aqueous conversion of [TeO(C3H3O4)2(OH)3]⁻ (octahedral, singlet, ligand bound by 2 carboxyl O, protonated at carboxyl O ×2) to [TeO(C3H2O4)(C3H3O4)(OH)2]⁻ (octahedral, singlet, ligand bound by 3 carboxyl O, protonated at carboxyl O), balanced by liquid water; ligand, in any protonation state: malonate
functional: LC-ωPBE-D3(BJ)/SMD//B3LYP-D4 with no outer waters
remark: not checked against measurements
standard Gibbs free energy change at 25 °C: -0.8 kJ mol⁻¹

the aqueous conversion of [Bi(C2H3O2)2(H2O)5]⁺ (distorted dodecahedral, singlet, ligand bound by 3 carboxyl O) to [Bi(C2H3O2)2(H2O)4]⁺ (dodecahedral, singlet, ligand bound by 4 carboxyl O), balanced by liquid water; ligand, in any protonation state: acetate
functional: ωB97M-V/SMD//B3LYP-D4 with no outer waters
remark: not checked against measurements
standard Gibbs free energy change at 25 °C: -13.7 kJ mol⁻¹

aqueous conversion of [In(CH2N5)2(OH)(H2O)3] (distorted octahedral, singlet, ligand bound by 2 ring N) to [In(CH2N5)(CH3N5)(OH)2(H2O)2] (octahedral, singlet, ligand bound by 2 ring N, protonated at ring N), balanced by liquid water; ligand, in any protonation state: 5-aminotetrazolate
functional: r2SCAN-D4/SMD//B3LYP-D4 with no outer waters
remark: not checked against measurements
standard Gibbs free energy change at 25 °C: -6.6 kJ mol⁻¹

aqueous conversion of [Fe(C6H6NO6)(H2O)2] (distorted octahedral, sextet, ligand bound by 1 amine N and 3 carboxyl O) to [Fe(C6H6NO6)(H2O)3] (capped octahedral, sextet, ligand bound by 1 amine N and 3 carboxyl O), balanced by liquid water; ligand, in any protonation state: nitrilotriacetate
functional: LC-ωPBE-D3(BJ)/SMD//B3LYP-D4 with no outer waters
remark: not checked against measurements
standard Gibbs free energy change at 25 °C: 17.1 kJ mol⁻¹

aqueous conversion of [Ti(C2O4)2(OH)(H2O)]⁻ (distorted octahedral, singlet, ligand bound by 4 carboxyl O) to [Ti(C2O4)2(OH)(H2O)2]⁻ (pentagonal bipyramidal, singlet, ligand bound by 4 carboxyl O), balanced by liquid water; ligand, in any protonation state: oxalate
functional: ωB97M-V/SMD//B3LYP-D4 with no outer waters
remark: not checked against measurements
standard Gibbs free energy change at 25 °C: 21.9 kJ mol⁻¹

aqueous conversion of [Sn(NH2OH)2(H2O)2]²⁺ (distorted seesaw, singlet, ligand bound by 2 O on N, protonated at amine N ×2) to [Sn(NH2OH)2(H2O)3]²⁺ (square pyramidal, singlet, ligand bound by 2 O on N, protonated at amine N ×2), balanced by liquid water; ligand, in any protonation state: hydroxylamine
functional: PBE0-D3(BJ)/SMD//B3LYP-D4 with no outer waters
remark: not checked against measurements
standard Gibbs free energy change at 25 °C: 3.9 kJ mol⁻¹

aqueous conversion of [MoO(C2H4NO2)(OH)2(H2O)] (distorted octahedral, doublet, ligand bound by 1 amine N and 1 carboxyl O) to [MoO(C2H5NO2)(OH)3] (trigonal bipyramidal, doublet, ligand bound by 1 carboxyl O, protonated at amine N), balanced by liquid water; ligand, in any protonation state: glycinate
functional: ωB97M-V/SMD//B3LYP-D4 with no outer waters
remark: not checked against measurements
standard Gibbs free energy change at 25 °C: 0.6 kJ mol⁻¹

the aqueous conversion of [Ba(H2PO4)(H2O)8]⁺ (capped square antiprismatic, singlet, ligand bound by 1 phosphoryl O, protonated at phosphoryl O ×2) to [Ba(H2PO4)(H2O)7]⁺ (dodecahedral, singlet, ligand bound by 1 phosphoryl OH, protonated at coordinated phosphoryl O and phosphoryl O), balanced by liquid water; ligand, in any protonation state: phosphate
functional: PBE0-D3(BJ)/SMD//B3LYP-D4 with no outer waters
remark: not checked against measurements
standard Gibbs free energy change at 25 °C: -11.8 kJ mol⁻¹

aqueous conversion of [Hf(C6H4NO2)(OH)(H2O)5]²⁺ (dodecahedral, singlet, ligand bound by 1 carboxyl O and 1 ring N) to [Hf(C6H5NO2)(OH)2(H2O)3]²⁺ (octahedral, singlet, ligand bound by 1 carboxyl O, protonated at ring N), balanced by liquid water; ligand, in any protonation state: picolinate
functional: r2SCAN-D4/SMD//B3LYP-D4 with no outer waters
remark: not checked against measurements
standard Gibbs free energy change at 25 °C: -2.7 kJ mol⁻¹